| compound | space group | case | functional | result |
|---|---|---|---|---|
| Hf3Nb3Sb2 | R32 | spin-orbit: if heavy | Eliashberg theory (on r2SCAN's linear response, with PBEsol's spin-orbit correction) | r2SCAN-based isotropic Migdal–Eliashberg critical temperature corrected for spin-orbit interaction where applicable 8.5 K; superconducting transition temperature from anisotropic Eliashberg theory in r2SCAN, including any correction for spin-orbit coupling 8.5 K; λe-ph 1.05; r2SCAN logarithmically averaged phonon energy ħω_log, with the spin-orbit coupling correction if any 11.4 meV; γ (r2SCAN, with SOC correction if any) 36.11 mJ/(mol K²); r2SCAN London penetration depth λL in the clean limit, including any SOC correction 79 nm |
| KIn2O3 | I4/mmm | (001) surface | r²SCAN | valence band maximum below the vacuum level 3.60 eV |
| ZnBe₃Te₄ | #121 | - | DD-r2SCANH with spin-orbit coupling | calculated VBM–CBM gap 2.74 eV |
| PbCu₂SiS₄ | #152 | temperature: 300 | Boltzmann equation in r2SCAN | r2SCAN Boltzmann-equation mean phonon linewidth relative to frequency at room temperature 10.77 % |